Computed values

RPBE-D3//r2SCAN+rVV10 run on hydroxylated bixbyite In2O3(111) (3.4 bridging OH per nm²) with adsorbed SiH3(NiPr2), coverage 0.56 × 10¹⁴ cm⁻², molecular state (remark: not checked against measurements; at best metastable, as a reacted form is lower in r2SCAN+rVV10; a bond of the surface opens) finished: adsorption energy E_ads (negative = exothermic) = -0.67 eV
ωB97M-V//r2SCAN+rVV10 run on Si(OEt)4 adsorbed on bare wurtzite ZnO(10-10), coverage 0.54 × 10¹⁴ cm⁻², molecular state (remark: not checked against measurements) finished: adsorption energy E_ads (negative = exothermic) = -2.99 eV